{"formula": "gas-phase reaction Ti(OiPr)4 + H2O → Ti(OH)(OiPr)3 + iPrOH", "xc": "transition-state theory on ωB97M(2)//PBE0-D3(BJ)", "remark": "not checked against measurements; the saddle lies below the separated products; the barrier from the reactants' complex may be much higher", "log10 of the rate per molecule in s⁻¹ under 100 Pa of the co-reactant (200 °C)": 0.5, "log10 of the rate per molecule in s⁻¹ under 100 Pa of the co-reactant (300 °C)": 0.8, "log10 of the rate per molecule in s⁻¹ under 100 Pa of the co-reactant (400 °C)": 1.1}
{"formula": "ionizing electron–CF₃CF₂CHF₂ collision in the gas phase that yields the C₂F₅ cation, a neutral CHF₂ fragment and 2 free electrons", "case": "parent molecule: 1,1,1,2,2,3,3-heptafluoropropane", "xc": "B2GP-PLYP-D3(BJ)//ωB97X-D3(BJ)", "remark": "this method's mean absolute error is over its lab check's limit", "thermochemical threshold energy at 0 K [eV]": 13.06}
{"formula": "NiF2(110)", "case": "reaction Ni* + F* + Sn(acac)2(g) → Ni(acac)* + SnF(acac)(g) at a top Ni atom (originally bonded to 5 F), 1.20 nm² cell", "xc": "ωB97M-V//r²SCAN+rVV10", "remark": "not checked against measurements", "reaction energy of the ligand's uptake [eV]": -0.89}
{"formula": "12.5 cat.% Y-doped ZrO₂ in the m-phase (P21/c) with 3.12% of its O sites vacant for charge balance and the dopants progressively filling adjoining cation layers perpendicular to the b direction of the ferroelectric cell", "case": "Zr₂₈Y₄O₆₂ cell at its equilibrium lattice parameters", "xc": "r²SCAN+rVV10", "effective coordination number of Y": 6.1, "mean bond length of Y [Å]": 2.239, "effective coordination number of Zr": 6.6, "mean bond length of Zr [Å]": 2.140, "effective coordination number of O": 3.4, "mean bond length of O [Å]": 2.149}
{"formula": "conversion of surface-bound Al(CH₃)₃Br and MoO₂Br into surface-bound Al(CH₃)₂Br and MoO₂(CH₃)Br on Mo(111)", "xc": "RPBE//rev-vdW-DF2", "remark": "this method puts whole depositions too far uphill", "reaction energy (each species adsorbed separately) [eV]": -1.03}
{"formula": "Ti at the coincidence interface of Cu(111) with N-terminated wurtzite AlN(000-1)", "case": "one solute atom per 0.72 nm², matched at 13:9 surface cells, rotated by 13.9°, AlN strained by -2.2% and -2.2%", "xc": "RPBE", "remark": "the same calculation in r2SCAN missed its lab check; an idealized interface, with no sites tried inside the AlN; the fracture surfaces are metastable; the conductor would break within itself first; includes a transfer of charge that parted faces wouldn't have", "Rice-Wang change in the work of separation per solute atom (negative if embrittling) (solute on the AlN fracture surface) [eV]": -3.91}
{"formula": "two-atom system of uncharged S and Mn in free space", "case": "lowest state found, E(AB) − E(A) − E(B)", "xc": "scalar-relativistic LDA", "remark": "not checked against measurements", "interaction energy (1.8 Å apart) [eV]": -4.196}
{"formula": "reaction Ru(CH2C(CH)CH2)(CO)3* → Ru(CO)3* + CH2C(CH)CH2* on Ru/Si-terminated CsCl-type RuSi(110)", "xc": "optB88-vdW//rev-vdW-DF2", "remark": "the same calculation in rev-vdW-DF2 missed its lab check", "activation barrier from the adsorbed reactant [eV]": 1.00}
{"formula": "bare C54-TiSi2(001)", "case": "ethanol adsorbed, 1.57 nm² cell, gas at 10 Pa", "xc": "transition-state theory on rev-vdW-DF2//r²SCAN+rVV10", "remark": "not checked against measurements; the slab has a lower form", "log10 of the equilibrium fractional coverage by the intact molecule, ignoring reactions (250 °C)": -1.7}
{"formula": "reaction Ru(cymene)(tmm)* → Ru(CH2C(CH)CH2)(cymene)* + H* on Ru(0001) precovered with 5.0 H per nm²", "case": "1.59 nm² cell, cymene: p-cymene, tmm: trimethylenemethane", "xc": "r²SCAN+rVV10//rev-vdW-DF2", "remark": "the same calculation in rev-vdW-DF2 missed its lab check on clean surfaces' barriers; the search may have missed a lower arrangement of the layer; the clean surface's value is doubtful", "energy of the transition state less that on the clean surface, both relative to the gas [eV]": 0.33}
{"formula": "diamond cubic Si", "sg": "Fd-3m", "case": "interstitial Na, in its lowest form at each charge", "xc": "DD-r²SCAN", "relaxation volume (charge +1, Fermi level at the valence band top) [Å³]": 14.6, "relaxation volume (charge +1, Fermi level at the conduction band bottom) [Å³]": 11.9, "slope of the formation energy with tensile biaxial strain in the (001) plane (charge +1, Fermi level at the valence band top) [meV/%]": -114, "slope of the formation energy with tensile strain under uniaxial stress along [110] (charge +1, Fermi level at the valence band top) [meV/%]": -54}
{"formula": "cubic boron arsenide", "case": "N_{As}, neutral point defects, number density 1·10²⁰ cm⁻³", "xc": "HSE06 (partly with r²SCAN force constants) + T-matrix and Boltzmann transport", "remark": "the same calculation in r2SCAN missed its lab check", "mean phonon-defect scattering rate (1.5 THz) [ns⁻¹]": 0.14, "mean phonon-defect scattering rate (2 THz) [ns⁻¹]": 0.40, "mean phonon-defect scattering rate (3 THz) [ns⁻¹]": 1.8, "mean phonon-defect scattering rate (4 THz) [ns⁻¹]": 6.8, "mean phonon-defect scattering rate (6 THz) [ns⁻¹]": 46, "mean phonon-defect scattering rate (8 THz) [ns⁻¹]": 74}
{"formula": "wz-GaN:Sc (16.7 at.% of cations) with Sc in unbroken [0001] columns", "case": "Ga₄₀Sc₈N₄₈ supercell, zero stress, monodomain", "xc": "r²SCAN+rVV10", "remark": "not checked against measurements", "elastic constant C11 [GPa]": 319, "elastic constant C12 [GPa]": 143, "elastic constant C13 [GPa]": 113, "elastic constant C33 [GPa]": 321, "elastic constant C44 [GPa]": 86}
{"formula": "(101) surface of α-cristobalite SiO₂ with 4.9 Q³ silanols/nm²", "case": "band of the O-H stretch of OH bonded to Hf (the 2nd highest in wavenumber of 3 such; one mode per cell) at the reacting site before the step Hf-O-H* + SiCl4 → Hf-O-SiCl3* + HCl (earlier: HfCl4 binds at O-H and loses Cl as HCl, then H2O replaces the grafted group's Cl with OH, releasing HCl (three times)), cell area 1.6 nm²", "xc": "rev-vdW-DF2", "mean length of the stretching bonds [Å]": 0.969}
{"formula": "gas-phase dissociative ionization e⁻ + Zr(MeCp) → Zr + MeCp⁺ + 2 e⁻", "xc": "r²SCAN-D4//ωB97X-D3(BJ)", "remark": "not checked against measurements; a ground state's spin is unsure; an atom's spin-orbit lowering may be too small", "thermochemical threshold energy at 0 K [eV]": 12.04}
{"formula": "gallium(III) nitride (GaN)", "case": "P_{N}–Fᵢ pair, lowest-energy configuration for each charge state", "xc": "HSE06", "remark": "not checked against measurements", "lowest principal value of the elastic dipole (positive if it expands the crystal) (charge -1, Fermi level at the valence band top) [eV]": 25.2, "middle principal value of the elastic dipole (positive if it expands the crystal) (charge -1, Fermi level at the valence band top) [eV]": 27.2, "highest principal value of the elastic dipole (positive if it expands the crystal) (charge -1, Fermi level at the valence band top) [eV]": 30.7}